First-principles data

Cu (111), bare, bis(ethylcyclopentadienyl)ruthenium adsorbed on a full inhibitor layer of hexafluoroacetylacetone (enol) (bound by Hhfac → C5HO2F6* + ½ H2; 2.7 per nm²), less one molecule per cell,, 1.48 nm² cell / r2SCAN+rVV10 (remark: the inhibitors move aside, over an unknown barrier) / closest C···Cu contact, C of the molecule to Cu of the surface 2.55 Å / precursor Ru height relative to the top of the undisturbed layer (highest heavy atom) -0.6 Å / Bader charge of the adsorbate 0.12 e
RuCp2 adsorbed on bare Ni(111), coverage 1.20 per nm², intact / r2SCAN+rVV10 (remark: at best metastable, as a reacted form is lower in r2SCAN+rVV10) / shortest bond length between an C atom of the adsorbate and an Ni atom of the surface 2.61 Å / largest-magnitude change in C-C bond length on adsorption (signed) 0.010 Å